{"formula": "CdSn", "sg": "Pm-3m", "xc": "PBEsol", "near-Fermi-level density of states (DOS, window half-width ≈ 0.2 eV) [states/eV per atom]": 0.466, "mean Fermi speed [10⁵ m/s]": 12.54, "stiffness matrix element C11 [GPa]": 47.03, "stiffness matrix element C12 [GPa]": 59.15, "stiffness matrix element C44 [GPa]": 7.23}
{"formula": "Zr2GaN", "sg": "#166", "xc": "PBEsol", "bulk resistivity at room temperature [μΩ·cm]": 28.9}